Computed values

cubic BN (F-43m) with Mg on 6.25% of the B sites (5.3×10²¹ cm⁻³), periodic array of neutral dopants, at the undoped r2SCAN lattice, no spin-orbit coupling | TASK on r2SCAN geometries (remark: the same calculation in HSE06 missed its lab check) | theoretical shift in band-gap energy when the undoped host is given as many holes, balanced by a uniform negative background charge 0.115 eV | optical effective mass for the same hole doping modelled by a uniform neutralising background instead of dopants 0.729 m₀ | ħω_p (unscreened, undoped host with jellium background, equal hole density) 3.17 eV
gaseous SiF3(NMe2), name: (dimethylamino)trifluorosilane | G0W0@ωB97X-D3(BJ)//ωB97X-D3(BJ) | EB of occupied level 1 (numbered from the HOMO, degenerate levels grouped) 9.9 eV | EB of occupied level 2 (numbered from the HOMO, degenerate levels grouped) 13.6 eV | EB of occupied level 3 (numbered from the HOMO, degenerate levels grouped) 13.9 eV | EB of occupied level 4 (numbered from the HOMO, degenerate levels grouped) 14.6 eV | EB of occupied level 5 (numbered from the HOMO, degenerate levels grouped) 15.4 eV | EB of occupied level 6 (numbered from the HOMO, degenerate levels grouped) 15.6 eV
amorphous In-Ga oxide (In:Ga = 1:5), O atom (bonded to 3 Ga; 3.25 Å from the defect) at an O vacancy (charge +2; the missing O was bonded to 3 Ga; nearest metals Ga at 1.8 Å, Ga at 1.9 Å, Ga at 3.3 Å, Ga at 3.5 Å and Ga at 3.6 Å) | LAK on r2SCAN geometries (remark: such values missed their lab check; a learned potential made the glass; includes a lasting rearrangement of the glass) | ¹⁷O QCC (C_Q) 7.02 MHz
amorphous gallium zinc oxide with an atomic Ga:Zn ratio of 2:1, Ga atom (bonded to 4 O at 1.81 to 1.85 Å), non-defective cell, melt-quench realization 5 | LAK on r2SCAN geometries (remark: such values missed their lab check; a learned potential made the glass) | ⁷¹Ga quadrupolar coupling constant C_Q 6.2 MHz
F2 on the unhydroxylated, clean rutile SnO2(110) slab, coverage 0.78 per nm², reacted: split into 2 × F (on Sn), 1 F-F bond opened | RPBE-D3//r2SCAN+rVV10 (remark: not checked against measurements; depends on the slab's thickness) | energy of reactive adsorption from the gas phase, negative for exothermic adsorption -3.75 eV
additional F atom in a-Ru70Ta30, single cell, highest saddle of the easiest percolating path, neighbours Ta 2.04, Ta 2.06, Ru 2.24 Å, no ZPE | r2SCAN (remark: not checked against measurements; the glass itself settled at a site, which makes this unsure; a most stable site has a host atom moved to another place, and a lower one may have been missed; for H in metallic glasses such barriers are mostly above the measured ones; a learned potential made the glass) | activation energy for diffusion 2.11 eV
Si dangling-bond defect of the Si_2O≡Si type near the interface of Al2O3 on Si(001), 0.6 Å into the Si from interface 2, the lower (001) face of Si against Al2O3, total charge 0, reaction: Si• + HCl → Si-Cl + H | HISS (remark: one path at one site in one model; the released atom ends up bonded, not free; an end point may not be fully relaxed; more than one step, with one saddle converged; not checked against measurements) | forward reaction barrier 0.07 eV | Ea,rev 1.40 eV
otherwise H-passivated Ge(001)-2×1 surface, reaction F* + H* → HF(g) (recombinative desorption) at neighbouring atoms of two dimers in one row (Ge-F and Sn-H), lateral cell area of 2.56 nm² | rev-vdW-DF2//r2SCAN+rVV10 (remark: not checked against measurements) | ΔE_rxn (separated products) 1.18 eV | reaction energy to the adsorbed products, before desorption 0.92 eV | desorption energy E_des (gaseous product) 0.26 eV
hexagonal Ru in No. 194, Cl randomly substituted for Ru, concentration of 3.1 per 100 host sites | PBEsol | atomic RMSD from ideal lattice sites 0.11 angstrom | maximum principal strain relative to the perfect crystal at equal volume, in any cell, ±2 percentage points 0.1 %
transition state of fluorine in-diffusion at the (110) surface of niobium, fluorine coverage 1.6 nm⁻², connecting the most favorable sites on the surface and at most 2.15 Å beneath it | rev-vdW-DF2 | maximum displacement of the host atoms 0.46 angstrom | host-lattice strain energy 1.54 eV
F adatom on the Al-terminated (10-11) surface of Ni2Al3 | rev-vdW-DF2 (remark: this method missed its lab check on binding energies) | ΔG_ads (harmonic approximation, 200 °C, 10 Pa) -4.98 eV | ΔG_ads (harmonic approximation, 300 °C, 10 Pa) -4.77 eV | ΔG_ads (harmonic approximation, 400 °C, 10 Pa) -4.56 eV
Hf1 O4 Zr1 in No. 7, substitutional scandium impurity at the hafnium site neighboring a vacant oxygen site (Sc_Hf–Va_O), O site, 2 Hf + 1 Zr neighbours at a mean 2.11 Å, net moment 1 μB at charge +2 and 0 μB at charge +1 | HISS (remark: the host also self-traps holes; such barriers missed their lab check, and real ones can be far lower) | classical activation energy for hole capture at charge +1, from the CC diagram 0.04 eV | hole capture barrier from Marcus theory (initial charge state +1) 0.04 eV
Al at the coincidence interface of Cu(111) with two sheets of 2H-MoS2, one solute atom per 1.04 nm², matched at 19:12 surface cells, rotated by 6.6°, MoS2 strained by -0.2% and -0.2% | r2SCAN+rVV10 (remark: not checked against measurements; an idealized interface, with no sites tried inside the MoS2) | E_seg^FS, solute from a bulk substitutional site in Cu to the Cu fracture surface (negative = binding) -0.22 eV
vacant O site in amorphous In–Ga–Zn oxide (In:Ga:Zn = 2:1:1), N = 171 atoms, sample 2, EF − E_CBM = 0, with respect to ½O2 | HSE06 (remark: a learned potential made the glass; not checked against measurements) | min. E_f over sites (charge state +2) 1.64 eV
HfSiO4 in I41/amd, F on O's site next to N on O's site, charge +1, spin 1/2, about Cs symmetry, nucleus: Hf with 6 O at 2.05 to 2.24 Å, 1 N at 2.19 Å and 1 F at 2.61 Å, 2.19 Å from the atom with the most spin | PBEsol on HSE06 geometries | local spin population from Voronoi analysis -0.004 electrons
amorphous indium gallium oxide with an atomic In:Ga ratio of 3:1, O atom (bonded to 4 In; 3.51 Å from the defect) at an O vacancy with one H 3.7 Å away (charge -1; as H on metal; the missing O was bonded to 2 In and 1 Ga; the metals nearest to the vacant site are In at 2.0 Å, In at 2.0 Å, In at 3.4 Å, In at 3.4 Å and In at 3.5 Å) | r2SCAN (remark: such values missed their lab check; a learned potential made the glass; metals trap two of the electrons, and in HSE06 such forms are almost never as stable as charge +1) | ¹⁷O QCC (C_Q) 1.24 MHz | electric-field-gradient (EFG) asymmetry η 0.42
SiH2I on Si-terminated tetragonal MoSi2(112) with 4.0 N(CH3)2 nm⁻² preadsorbed, lateral cell area: 1.24 nm² | optB88-vdW//rev-vdW-DF2 (remark: the same calculation in rev-vdW-DF2 missed its lab check on clean surfaces) | ΔEf (vs. SiH4(g), HI(g), H2(g)) -1.30 eV | adsorption energy difference from the bare surface (positive if weaker) 0.47 eV
aqueous [Bi(H2PO4)2(H2O)4]⁺, distorted pentagonal pyramidal, singlet, ligand bound by 2 phosphoryl O, protonated at phosphoryl O ×4; ligand, in any protonation state: phosphate | B3LYP-D4/C-PCM with no outer waters | bond length r(O-H) at the H bearing the most positive charge 0.974 angstrom | zero-point energy 463.9 kJ mol⁻¹ | Bi coordination number 6
hexagonal C1 W1 in No. 187, calcium diffusion via vacancies, substituting for W, as a complex with a vacant W site | r2SCAN (remark: not checked against measurements; may not be converged with the cell's size) | solute–vacancy binding energy (positive = attractive) 1.45 eV
isolated Mo adatom on Cu(111) whose top layer contains Cr at a fraction of 1/4 | transition-state theory on r2SCAN+rVV10 with PBEsol's prefactor (remark: not checked against measurements; functionals disagree on its spin; the added element's arrangement is assumed) | single-path hopping rate in the most favourable direction at 25 °C 6.9e+09 s⁻¹ | single-path hopping rate in the most favourable direction at 100 °C 2.2e+10 s⁻¹ | single-path hopping rate in the most favourable direction at 250 °C 8.2e+10 s⁻¹
ferroelectric orthorhombic HfO2, substitutional carbon impurity at the oxygen site neighboring a substitutional fluorine impurity at the oxygen site (C_O–F_O), charge 0, spin 1/2, on the O site with 3 Hf at a mean 2.10 Å and the O site with 4 Hf at a mean 2.18 Å, about C1 symmetry, nucleus: O with 4 Hf at 2.14 to 2.25 Å, 2.53 Å from the atom with the most spin | r2SCAN on HSE06 geometries (remark: this charge is never the stable one; the electron may be partly the host's own) | local spin population from Voronoi analysis 0.065 electrons
theta-Al2O3, vacant aluminum site neighboring a hydrogen interstitial (Va_Al–H_i), charge -1, spin 1/2, on the Al site with 4 O at a mean 1.77 Å, about Cs symmetry, nucleus: Al with 4 O at 1.73 to 1.79 Å, 3.19 Å from the atom with the most spin | PBEsol on HSE06 geometries (remark: the sign means little, as η is near 1) | ²⁷Al nuclear quadrupole coupling constant (NQCC) -4.89 MHz
C replacing Si near the SiO2/4H-SiC interfaces on both polar faces (model 3), interface 2: SiO2 on C-face 4H-SiC(000-1), depth in SiC: 1.6 Å, nearest neighbors of site: 4 C | HISS (remark: one site in one model; a metastable level in HSE06; the same calculation in HSE06 missed its lab check) | ε(+2/+1) − E_VBM, 4H-SiC 0.40 eV | ε(+1/0) − E_VBM, 4H-SiC 0.26 eV
Si-H bond oxidation by HO2⁻ in water (Si cluster model Si(SiH3)3-H), cluster-continuum, 1 added explicit waters, etchant at 1 M, stepwise oxidative path | ωB97M-V/SMD//B3LYP-D4 (remark: this method missed its lab check; the change with temperature is unreliable; probably too high, as this functional overestimates saddles with a long O-O bond; with so few waters the barrier may be far off) | Gibbs free energy of activation ΔG‡ at 80 °C for the greatest climb from the reactants or any previously reached minimum 94.2 kJ mol⁻¹ | log10 of the Eyring rate constant per bond (s⁻¹) at 80 °C and 1 M etchant -1.1
amorphous indium gallium zinc oxide with an atomic ratio of In:Ga:Zn = 4:1:1, In atom (bonded to 6 O; 2.59 Å from the defect) at interstitial H (charge -1; as a hydroxyl; nearest metals In at 2.6 Å, In at 2.6 Å, In at 2.7 Å, Ga at 3.1 Å and In at 3.1 Å) | HSE06 on r2SCAN geometries (remark: such values missed their lab check, which had only other elements; a learned potential made the glass; metals trap two of the electrons, and in HSE06 such forms are almost never as stable as charge +1; includes a lasting rearrangement of the glass) | ¹¹⁵In quadrupolar coupling constant C_Q -217 MHz
clean Al(111), ordered monolayer of the carboxylic acid C12H24O3 (R-COOH → RCOO* + ½ H2, R = 11-hydroxyundecyl), molecules packed at 4.84 per nm², 1 to a cell | r2SCAN+rVV10 on rev-vdW-DF2 geometries (remark: this kind of calculation missed its lab check; such changes were mostly too negative; a thicker slab binds a little more weakly; its size may be too small, as electrons may leak into the layer) | ΔΦ -2.64 eV
exchange reaction TiBr4(g) + TiCl4(g) → TiBr3Cl(g) + TiBrCl3(g) | PBE0-D3(BJ)//ωB97X-D3(BJ) (remark: not checked against measurements) | singlet TS enthalpy at 298 K with respect to the isolated reactants (step 2 of 2) 10.1 kJ mol⁻¹
exchange reaction MoH3Cl(g) + SiH4(g) → MoH4(g) + SiH3Cl(g) | ωB97X-D3(BJ) | d(Mo–H) of the new bond in the first product 1.69 angstrom | Mayer bond order (MBO) of the newly formed Mo–H bond in the first product 0.98 | Mo Hirshfeld charge (first product) 0.55 e | interatomic distance R(Si-Cl) of the newly created bond in the second product 2.05 angstrom | Mayer bond index for the Si-Cl bond formed in the second product 1.13 | Hirshfeld atomic charge of Si in the second reaction product 0.34 e
Ga1 N1, substitutional arsenic impurity at the nitrogen site neighboring a substitutional phosphorus impurity at the nitrogen site (As_N–P_N), charge +1, spin 1/2, about C1 symmetry, nucleus: Ga with 2 N at 1.87 Å, 1 P at 2.23 Å and 1 As at 2.30 Å, 2.3 Å from the atom with the most spin | r2SCAN on HSE06 geometries (remark: the sign means little, as η is near 1) | e²qQ/h for ⁶⁹Ga 35.1 MHz
dissociation of adsorbed HCOOH into adsorbed CHOH and O on Rh(111) with 1.3 preadsorbed Cp ligands per nm², lateral cell area: 1.57 nm² | harmonic transition-state theory on r2SCAN+rVV10//rev-vdW-DF2 (remark: the same calculation in rev-vdW-DF2 missed its lab check on clean surfaces' barriers; any barrier to entering the layer is left out; the slab's lower magnetic state isn't used) | decadic logarithm of the reactive sticking coefficient at 300 °C in the absence of blocking by the layer -5.1
glassy La2Si2O7, one H2O molecule, closest guest–host pair H···O at 1.39 Å, in one cell's bottleneck centred 1.57 Å from the nearest atom of the glass without the guest | PBE0-D3(BJ) on r2SCAN+rVV10 geometries (remark: not checked against measurements; a learned potential made the glass; bonds of the glass change; for the intact gas, which may also react with the glass; what the saddle joins is unconfirmed; the barrier is only a lower bound for its path; a lower path may be missing) | overall permeation barrier along the optimal minimum-energy path (MEP) through the glass, referenced to the isolated gas species 0.61 eV | bottleneck energy of the easiest diffusion path through the glass, relative to the most stable site 1.69 eV
cubic C1 Ta1 in No. 225, interstitial phosphorus (P_i) diffusion, equilibrium configuration P replacing C (host C ejected), highest transition state for diffusion in 3D, 2-fold C coordination | r2SCAN | lower local-mode energy ħω_⊥ of phosphorus transverse to the path (frozen host) 63 meV | energy ħω of the higher of the two P modes transverse to the diffusion path (frozen lattice) 84 meV